DFT results

r2SCAN+rVV10 gives one Nb atom on free-standing monolayer 1H-WSe2 with a vacancy of one W and three of its Se neighbours (cut from the upper face) (where it lands from above) a Bader charge of Nb of 1.20 e, a Hirshfeld spin population of Nb, N↑ − N↓ of 0.04 μ_B, a total spin moment M<sub>tot</sub> of 1 μ_B, a minimum Nb–Se distance of 2.52 angstrom and a minimum Nb–W distance of 3.08 angstrom.
r²SCAN gives Nb migration by the vacancy mechanism in RuSi in Pm-3m (on Si's site, paired with a vacancy of Si) a q<sub>Bader</sub>(Nb) at the transition state of 1.35 e, a local magnetic moment on Nb in the transition state of 0 μ_B, a defect relaxation volume in the saddle-point configuration of 7.8 Å^3, a minimum Nb-Ru distance at the transition state of 2.30 angstrom and a minimum Nb-Si distance at the transition state of 2.92 angstrom.
r2SCAN on r2SCAN+rVV10 geometries predicts that a Nb atom (bonded to 5 Cl, and to O of the surface) of intact adsorbed NbCl5 on monoclinic HfO<sub>2</sub>(-111) hydroxylated to 2.3 bridged and 2.3 terminal OH groups/nm² (coverage 0.76 per nm²) (remark: a bond of the surface opens) has a Bader effective charge of niobium in the ground state of 2.51 e.
r²SCAN predicts that vacancy-mediated niobium diffusion in Sc-Al compound ScAl in Pm-3m (on Al's site, paired with a vacancy of Al) has a q<sub>Bader</sub>(Nb) at the transition state of -1.10 e, a local magnetic moment on Nb in the transition state of 0 μ_B, a defect relaxation volume in the saddle-point configuration of 14.0 Å^3, a minimum Nb-Sc distance at the transition state of 2.87 angstrom and a minimum Nb-Al distance at the transition state of 3.00 angstrom.